rhombohedral AlAsSeZn (R3m, rhombohedral), (01-18) surface | r2SCAN+rVV10 | surface energy γ 0.78 J/m^2
tetragonal Cd2InLiTe4 (I-42m, tetragonal) | HSE06+D3 | atomic volume 32.1 A^3/atom